Computed values

Pd4SiGe3 [R3]
functional: DFT-PBE
enthalpy of mixing ΔH_mix from the P213 end members PdSi and PdGe: 4.718 meV atom⁻¹